[r2SCAN+rVV10] unsupported 8-cation-layer HfO₂ (110) slab cleaved from the tetragonal P42/nmc phase, indices based on a 3.6 × 3.6 × 5.2 Å unit cell, bare surfaces (remark: not checked against measurements; it may have no barrier to the lower form; only metastable): average Bader charge per cation in cation layer 7 from the higher-E_vac surface = 2.66 e, average Bader charge per cation in cation layer 8 from the higher-E_vac surface = 2.59 e